Computed values

1. CaMoO4(001) (scheelite type) with an Au(111) overlayer: r2SCAN+rVV10 (remark: this method failed a lab check: a work of adhesion's change between two substrates) work of separation 0.480 J/m², work of adhesion (at most twice the metal's surface energy) 0.476 J/m², contact angle 128 degrees
2. AlF3(01−12) (rhombohedral trifluoride type) with a Cu(001) overlayer: r2SCAN+rVV10 with HSE06 band edges electron barrier 1.97 eV
3. P6/mmm MgB2(10-11) on I4/mmm Na2HgO2(110): r2SCAN+rVV10 (remark: this method failed a lab check: work of separation) work of separation 3.30 J/m²
4. wurtzite CdTe (P6_3mc, no. 186): r2SCAN+rVV10 net moment 0.00 μB/atom
5. Pm-3m MgAg(100)/Fm-3m PbSe(100): r2SCAN+rVV10 with HSE06 band edges (remark: this method failed a lab check: a barrier's change between two metals on one substrate) hole barrier 0.587 eV
6. Mo0.25W0.75Se2 on HfSSe: HSE06 with r2SCAN's spin-orbit shift calculated lower sheet's gap 1.41 eV, calculated upper sheet's gap 1.74 eV
7. P6_3/mmc AuSn(10-11) on a Fm-3m SrS(100) substrate: r2SCAN+rVV10 shortest distance across 2.51 Å, interface dipole 1.41 eV
8. film of P-3m1 MgBr2(0001) on Pnma Ca2SiO4(100): r2SCAN+rVV10 with HSE06 band edges valence offset (film less substrate) -2.25 eV, conduction offset (film less substrate) -2.72 eV
9. film of P4/nmm PrOBr(001) on Pm-3m BaSnO3(100): r2SCAN+rVV10 with HSE06 band edges (remark: 4f levels left out) valence offset (film less substrate) -1.91 eV, conduction offset (film less substrate) 0.883 eV
10. I-42d ZnSnAs2(100) on a Fd-3m C(100) substrate: r2SCAN+rVV10 shortest distance across 1.99 Å
11. Cmcm YSi(111) on R-3m Ba3V2O8(01-15): r2SCAN+rVV10 shortest distance across 2.26 Å, interface dipole 0.913 eV
12. P63/mmc AuSn(10-10) on R-3m B6O(10-11): r2SCAN+rVV10 with HSE06 band edges (remark: this method failed a lab check: a barrier's change between two metals on one substrate) electron barrier 1.80 eV, hole barrier 1.00 eV
13. phosphorene on ZrNCl: HSE06 with r2SCAN's spin-orbit shift calculated lower sheet's gap 2.88 eV, calculated upper sheet's gap 1.55 eV
14. film of P-3m1 BaMg2Bi2(0001) on P6_3/mmc MoTe2(0001): r2SCAN+rVV10 with HSE06 band edges valence offset (film less substrate) 1.46 eV, conduction offset (film less substrate) 0.819 eV
15. Im-3m Cr(110) on a P6_3/m LaBr3(10-10) substrate: r2SCAN+rVV10 shortest distance across 2.46 Å, interface dipole 0.853 eV
16. Fm-3m CoSi2(111) on R-3m Sb2Te3(0001): r2SCAN+rVV10 (remark: this method failed a lab check: work of separation) work of separation 0.553 J/m²